Simulation summary

crystal & system & functional & remark & quadrupole coupling C_Q of ¹⁷O [MHz] \\
\hline
amorphous InGaZnO$_4$ cooled from the melt at 270 K/ps & O atom (bonded to 1 In and 3 Zn; to 1 In and 2 Zn without the defect; 2.60 Å from the defect) at interstitial H (charge -1; as a hydroxyl; nearest metals Ga at 2.5 Å, In at 2.7 Å, Zn at 3.0 Å, In at 3.4 Å and In at 3.5 Å) & LAK on r2SCAN geometries & such values missed their lab check; a learned potential made the glass; it may ionize in a larger cell; metals trap two of the electrons, and in HSE06 such forms are almost never as stable as charge +1 & 3.36 \\